Computed values

Task: estimate the r2SCAN+rVV10//rev-vdW-DF2 result for adsorbed atomic O on (111)-oriented rhodium precovered with 1.9 × 10¹⁴ EtCp ligands/cm² (slab area 1.57 × 10⁻¹⁴ cm² per cell) (remark: the same calculation in rev-vdW-DF2 missed its lab check on clean surfaces; the slab's lower magnetic state isn't used; the clean surface's cell may differ in width).
Answer: coverage-induced change in adsorption energy from the clean surface (positive if weaker) 0.09 eV

Task: estimate the RPBE//rev-vdW-DF2 result for the Si-terminated MoSi2(10-11) slab (hexagonal bulk structure) with Mo(PF3)5 adsorbed (remark: the same calculation in rev-vdW-DF2 missed its lab check).
Answer: formation energy (reference phases: Mo(s), HF(g), PH3(g), H2(g)) -5.65 eV

Task: estimate the HSE06 on r2SCAN+rVV10 geometries result for HfO2 with the antipolar Pbca structure (epitaxial constraint: polar phase (111), biaxial strain -1%, orientation chosen by lowest energy for this phase) (remark: not checked against measurements).
Answer: computed band-gap energy 6.1 eV

Q: What does PBE0-D3(BJ)//ωB97X-D3(BJ) give for the gas-phase dissociative electron attachment e⁻ + BMe2(OSiMe3) → BMe(OSiMe3)⁻ (rearranged) + CH3 (remark: not checked against measurements)?
A: The 0 K thermochemical threshold energy is 3.01 eV.

Q: What does RPBE//rev-vdW-DF2 give for MoCl5(ads) on NH-precovered Mo(110) with a NH areal density of 10.7 × 10^14 cm⁻² (slab area 1.12 × 10⁻¹⁴ cm² per cell) (remark: the same calculation in rev-vdW-DF2 missed its lab check on clean surfaces; the layer rearranges into a higher form than its reference, and a lower one may exist; an adsorbed state may be short-lived)?
A: The adsorption energy E_ads (negative = bound) is -0.81 eV.

Task: estimate the ωB97M-V//ωB97X-D3(BJ) result for the gas-phase H-loss channel [BH2(NH2)]⁺ → [BH(NH2)]⁺ + H (remark: not checked against measurements).
Answer: fragmentation energy at 0 K 0.91 eV

Q: What does CCSD(T)//ωB97X-D3(BJ) give for the gas-phase dissociative electron attachment e⁻ + RuO2H → RuO2⁻ + H (remark: not checked against measurements; some of this molecule's thresholds have a large triples correction)?
A: The 0 K thermochemical threshold energy is 0.39 eV.

Q: What does r2SCAN ΔSCF on r2SCAN+rVV10 geometries give for an O atom (bonded to C and Si, and to Si of the surface) of intact adsorbed SiMe3(OEt) on dried amorphous SiO2 surface with strained, exposed Si and a free OH density of 1.4 nm⁻² (surface concentration Γ = 0.69 nm⁻²) (remark: its lab check passed, but had no case like this; one small patch, and a learned potential made the glass; the surface is metastable, as it has a lower form)?
A: The binding energy E_b of the oxygen 1s level with respect to the vacuum level of the surface without adsorbates (calibrated to one measured line) is 539.59 eV, the O 1s binding energy shift relative to the substrate peak is 1.42 eV, the initial-state term of ΔE_B(O 1s) relative to the substrate line is 1.79 eV and the final-state relaxation term in BE(O 1s) − BE(substrate O 1s) is -0.37 eV.

Task: estimate the PBEsol + Boltzmann transport result for bcc W(110) under a thin melt-quenched SiC layer (layer of 44 atoms per nm², mean of 2 samples, 114 Å² surface cell) (remark: the same calculation in r2SCAN missed its lab check; a learned potential made the layer).
Answer: diffusivity of surface scattering, 1 - p (0 if perfectly specular) 0.694, one surface's contribution to (ρ − ρ_0)d in a thick film, averaged over all current directions 9.32 μΩ cm nm, excess resistivity × film thickness per surface, thick-film limit, for current flow along [001] 11.47 μΩ cm nm and excess resistivity × film thickness per surface, thick-film limit, for current flow along [1-10] 7.16 μΩ cm nm

Q: What does ωB97M-V//ωB97X-D3(BJ) give for gaseous CClI3 (name: chlorotriiodomethane)?
A: The energy of the optimised, rearranged cation relative to the vertically ionised molecule is -0.24 eV and the anion relaxation energy (E_relaxed − E_neutral geometry) is -0.60 eV.

Q: What does ωB97M-V/C-PCM//B3LYP-D4 with no outer waters give for the aqueous-phase equilibrium with reactants [Ag(NH2OH)(H2O)3]⁺ + NH2OH and products [Ag(NH2OH)2(H2O)]⁺ + 2 H2O (ligand, in any protonation state: hydroxylamine) (remark: the same calculation in ωB97M-V/SMD missed its lab check)?
A: The log₁₀ K_bind (25 °C) is 1.6.

Task: estimate the r2SCAN+rVV10 result for the reaction Sc* + 3 F* + 3 SiCl4(g) → Sc vacancy + ScCl3(g) + 3 SiFCl3(g) at a top Sc atom (originally bonded to 5 F) on ScF3(100) at its fivefold site (1.62 nm² cell) (remark: this method missed its lab check on which materials etch; the vacancy's form may be peculiar to r2SCAN+rVV10).
Answer: overall energy of reaction per atom etched 4.18 eV

Q: What does PBEsol give for layered hexagonal Al0.75Sc0.25N (layers constrained to be planar) doped with 18.8% Ca on the cation sublattice and charge-compensated by 6.25% vacancies on the N sublattice (0 GPa, Al27Sc12Ca9N45 quasirandom supercell, single configuration) (remark: not checked against measurements)?
A: The a is 3.546 Å and the lattice constant c is 4.367 Å.

Q: What does B2GP-PLYP-D3(BJ)//ωB97X-D3(BJ) give for the gas-phase dissociative electron attachment e⁻ + Ir(MeCp) → Ir⁻ + MeCp (remark: not checked against measurements)?
A: The 0 K thermochemical threshold energy is 1.54 eV.

Task: estimate the transition-state theory on optB88-vdW//r2SCAN+rVV10 result for the reaction SiH3(nBu) → C4H11Si* + H* (by C-H scission; SiH3(nBu) = butylsilane) on bare W(110) (1.13 nm² cell, gas at 10 Pa) (remark: r2SCAN+rVV10 missed its lab check on sticking probabilities; a lower path may exist; with estimated vibrations).
Answer: log10 k_fwd (k_fwd in s⁻¹, adsorbed reactant) at 250 °C 4.9

Q: What does harmonic transition-state theory on RPBE//rev-vdW-DF2 give for the elementary step CHCNCH* → CHCNC* + H* at the Al/Ir-terminated (110) surface of IrAl?
A: The log10(k_f/s⁻¹) at 200 °C is -0.2, the log10(k_f/s⁻¹) at 300 °C is 2.1, the log10(k_f/s⁻¹) at 400 °C is 3.8 and the log10 of the reverse reaction rate per site in s⁻¹ at unit coverages and 300 °C is 1.6.